LAK with a full core hole on r²SCAN geometries gives an O atom (neighbours Zn at 1.91 Å (which has 4 O), Zn at 1.92 Å (5 O), In at 2.03 Å (5 O)) in amorphous InGaZnO4 quenched at 270 K/ps (sample 3, generated by quenching, no defect introduced, smeared by 1 eV, energy axis anchored to the peak position measured for ZnO) (remark: not checked against measurements; a learned potential made the glass) a peak cross-section of the O K-edge absorption (1st of 4 peaks) of 0.87 Mb, a peak cross-section of the O K-edge absorption (2nd of 4 peaks) of 0.76 Mb, a peak cross-section of the O K-edge absorption (3rd of 4 peaks) of 0.55 Mb and a peak cross-section of the O K-edge absorption (4th of 4 peaks) of 0.55 Mb.